First-principles data

Na4PbSi2Se6 [C2, no. 5]; r²SCAN shifted to the HSE06 gap with spin–orbit coupling; refractive index at long wavelengths 2.47; electronic permittivity 6.08; refractive index at 589 nm 2.70; birefringence at long wavelengths 0.149; birefringence at 589 nm 0.188; onset of direct absorption at 1 per μm 2.61 eV
Rb2LiRhCl6 [P-3m1]; r²SCAN+rVV10; electron mass (in the ab plane) 1.2 m_e; electron mass (along c) 13 m_e
Y3Mg3PtCuGa [P-6, no. 174]; DFT-r2SCAN; states at the Fermi level per eV per atom of its element (Y 4d) 1.39; states at the Fermi level per eV per atom of its element (Pt 5d) 0.14; states at the Fermi level per eV per atom of its element (Cu 3d) 0.086; states at the Fermi level per eV per atom of its element (Ga 4s) 0.028; states at the Fermi level per eV per atom of its element (Ga 4p) 0.73
Ag2PS5 [Cm]; r²SCAN+rVV10; energy of formation -0.1 eV per atom
RhPtZn3Sn2 [P63/mmc, no. 194]; DFT-r2SCAN; absorption of a small sphere in water (400 to 700 nm) 18 μm²/μm³; absorption of a small sphere in water (700 to 1350 nm) 6.6 μm²/μm³
Ba2FeTiO6 [Fm-3m, no. 225]; r²SCAN with spin–orbit coupling; magnetic anisotropy constant -0.011 MJ/m³; magnetic anisotropy energy -0.0087 meV per magnetic atom; spin magnetisation 0.37 T
Cu2Te2O5Br2 [P-4, no. 81]; DFT-r2SCAN; energy above hull 0.0 meV/atom; cohesive energy 3.51 eV/atom; density 5.18 g/cm³; formation energy with spin-orbit coupling -0.842 eV/atom
ScZrFe2Ge2C [Cm, no. 8]; DFT-r2SCAN; electrons per atom (filled shells, Ge 4s) 1.4; band centre from the Fermi level (filled shells, Ge 4s) -9.59 eV; electrons per atom (filled shells, Ge 4p) 3.2; band centre from the Fermi level (filled shells, Ge 4p) -3.66 eV; electrons per atom (filled shells, C 2p) 3.4; band centre from the Fermi level (filled shells, C 2p) -4.02 eV
CaIrSb [Pnma, no. 62]; DFT-r2SCAN; bulk modulus 106 GPa
ZrTa4S8 [P63/mmc, no. 194]; DFT-r2SCAN; theoretical band gap 0.0 eV
TbFe6Ga6 [Immm]; DFT-r2SCAN; mean Bader basin volume (Tb) 15.8 Å³; mean Bader basin volume (Fe) 12.8 Å³; mean Bader basin volume (Ga) 15.4 Å³
In3AlF6 [Fm-3m]; DFT-r2SCAN; mean electron mass 0.53 electron masses